Simulation summary

At the DD-PBE0 on HSE06 geometries level, aluminum-site arsenic in corundum (Al<sub>2</sub>O<sub>3</sub>) (charge -3, spin 1/2, about C1 symmetry, nucleus: Al with 6 O at 1.85 to 2.02 Å, 2.67 Å from the atom with the most spin) (remark: this charge is never the stable one; the sign means little, as η is near 1) shows a quadrupole coupling constant C<sub>Q</sub>(²⁷Al) of 3.58 MHz.
According to DD-PBE0 on HSE06 geometries, aluminum-site magnesium in AlN (charge 0, spin 1/2, about C3v symmetry, nucleus: Al with 4 N at 1.84 to 1.91 Å, 3.78 Å from the atom with the most spin, mean of 6 alike) (remark: the sign means little, as η is near 1) has a quadrupole coupling constant C<sub>Q</sub>(²⁷Al) of -3.69 MHz.
According to PBEsol on HSE06 geometries, an aluminum–aluminum defect pair (Al<sub>Si</sub>–Al<sub>Si</sub>) in quartz (SiO<sub>2</sub>) in P3<sub>2</sub>21 (charge -1, spin 1/2, about C1 symmetry, nucleus: Al with 4 O at 1.70 to 1.81 Å, part of the defect, 1.81 Å from the atom with the most spin) has a quadrupole coupling constant C<sub>Q</sub>(²⁷Al) of 8.15 MHz and a Voronoi spin population of the atom of -0.006 electrons.
At the PBEsol on HSE06 geometries level, an aluminum–oxygen defect pair (Al<sub>Ga</sub>–O<sub>i</sub>) in InGaZnO<sub>4</sub> in P2/m (Ga and Zn ordered in rows, charge +1, spin 1/2, about Cs symmetry, nucleus: Al with 5 O at 1.81 to 1.95 Å, part of the defect, 1.95 Å from the atom with the most spin) shows a quadrupole coupling constant C<sub>Q</sub>(²⁷Al) of 0.84 MHz and a Voronoi spin population of the atom of -0.001 electrons.